Calculated properties

orthorhombic YSO (Cmce), neutral yttrium vacancy defect (Vac_Y), 36-atom cell, chemical potentials of the pure elements by LDA (remark: doubtful: it includes the strain energy of another functional's geometry) → defect formation enthalpy ΔHf 9.70 eV
hexagonal WRu₅ (P6̄2m), (101̄0)-oriented surface, 8.2 Å thick film by r2SCAN+rVV10 → γ_surf 3.84 J m⁻²
V3CoGaSe8 (R3m) by HSE06 → largest local magnetic moment (spin contribution) 1.629 Bohr magnetons
tetragonal CaIrFeGe₂ (I4̄m2), (100)-oriented surface, 8.1 Å thick film by r2SCAN → magnetic moment per atom 0.50 μB per atom